Simulation summary

[DFT (PBEsol)] Ni3As in I-4, no. 82: bulk modulus = 198 GPa
[time-dependent r2SCAN] vanadium disulfide in I-42d, no. 122: main peak of electron energy loss by TDDFT = 20.6 eV
[HSE06 hybrid DFT] Na5Ge2Se5 in P-1: computed least direct gap = 2.14 eV, computed band gap with spin-orbit coupling = 2.12 eV
[r2SCAN+rVV10] (01-13) SrCaIn4Sb2As2 surface in P-3m1, no. 164: surface energy = 0.71 J/m2